Simulation summary

Y₃Ru₂Cu (P4/mmm) by DFT (PBEsol) → average DOS within approximately ±0.2 eV of the Fermi level 0.521 states/eV per atom, G_VRH 44.26 GPa, VRH Young's modulus 115.9 GPa, C11 191.3 GPa, C12 45.45 GPa, C13 73.08 GPa
CaNiSn₃ (I4mm) by HSE06 hybrid DFT → average DOS within approximately ±0.2 eV of the Fermi level 0.271 states/eV per atom
Ba₂MgCu (R3m), on the lattice of Ba2MgPd by SCAN → average DOS within approximately ±0.2 eV of the Fermi level 0.847 states/eV per atom, average Fermi velocity 3.706 10⁵ m/s
CsCl-type RhIn, -1.6% biaxial strain in the (110) plane by OFR2 → average DOS within approximately ±0.2 eV of the Fermi level 0.556 states/eV per atom, average Fermi velocity 4.206 10⁵ m/s, E(ε) − E(0) 8.219 meV/atom, half-trace of the in-plane stress tensor (compression negative) -4.643 GPa
TaNbMn (Imma) by DFT-LDA → average DOS within approximately ±0.2 eV of the Fermi level 1.009 states/eV per atom, spin polarisation of the electronic states near the Fermi level 29.01 %, largest atomic spin magnetic moment 0.931 μ_B
ScHfO₂ (P6₃/mmc) by r2SCAN+rVV10 → average DOS within approximately ±0.2 eV of the Fermi level 0.409 states/eV per atom
Re₂MoS₄Se₂ (P-6m2) by optB86b-vdW → average DOS within approximately ±0.2 eV of the Fermi level 0.622 states/eV per atom, largest atomic spin magnetic moment 0.000 μ_B
BaCu₂As₂ (P4/nmm) by OFR2 → average DOS within approximately ±0.2 eV of the Fermi level 0.394 states/eV per atom